Simulation summary

1. O-substituted TiN(100) (5.6 O per nm² on N sites), initially bare, recoil ejection of TiO2 from the surface, single trajectory, E_recoil = 17.42 eV, TiO2 with its bridging ligands kicked collectively along the outward normal, 3 Ti–N + 8 O–Ti bonds to the surface, Ti depth 0.27 Å below the top atom, cell area 0.71 nm², 0 K: r²SCAN molecular dynamics maximum retarding force on the recoiling TiO2 fragment 6.39 eV/Å, increase in TiO2 height at maximum force F_max 1.55 Å, angle of departure from the surface normal as the recoiling TiO2 comes clear 8 deg, in-plane COM kinetic energy of the outgoing TiO2 as it escapes the surface 0.03 eV, E_kin (rot. + vib.) of the outgoing TiO2 as it escapes the surface 2.46 eV, kinetic energy of the substrate when the TiO2 group clears the surface 0.83 eV